formula & system & method & remark & net atomic charge of Mg at its resting site from Bader analysis [e] & volume of the Bader basin of Mg at its resting site [Å3] & magnetic moment of Mg at rest (not at a saddle point) [μB] & nearest-neighbor distance of Mg in the relaxed structure [Å] \\
\hline
excess Mg atom in non-crystalline Ta$_{75}$Si$_{25}$ & relaxed from the largest voids, mean over sites & r2SCAN & a learned potential made the glass & 1.51 & 5.1 & 0 & 2.54 \\